When a surface Hf atom (bonded to 6 O; 0.8 Å below the adsorbate-free surface's top heavy atom) beside intact adsorbed SiH4 on bare m-HfO₂(001) surface (surface coverage 0.95 nm⁻²) is calculated with r²SCAN ΔSCF on r²SCAN+rVV10 geometries (remark: its lab check passed, but had no case like this; the surface is metastable, as it has a lower form; its calibration, in a metal, may not carry over; at best metastable, as a reacted form is lower; a bond of the surface opens; less sure for a transition metal in a compound), the core-level Hf 4f7/2 binding energy (from the vacuum level of the adsorbate-free surface, calibrated to one measured line) is 22.23 eV.